First-principles data

Task: estimate the DFT-LDA result for NbMo [Cmmm] (remark: without LO-TO splitting).
Answer: highest zone-center phonon frequency 257 cm-1

Task: estimate the r2SCAN meta-GGA result for Ge3Sc2Se3Te3 [C2/m].
Answer: volume 25.9 Å³/atom

Q: What does GGA-PBEsol give for ScVGe4 [F222]?
A: The density of states within about 0.2 eV of the Fermi level is 0.425 states/eV per atom.

Q: What does r2SCAN meta-GGA give for Hf2VPtSi4 [Pm] (-1% uniaxial strain along [100])?
A: The lattice constant a is 5.030 Å, the lattice constant b is 3.622 Å, the lattice constant c is 6.993 Å, the density is 9.332 g/cm³, the mean distance to the nearest neighbour is 2.475 Å and the shortest distance from V to its first shell of neighbours is 2.523 Å.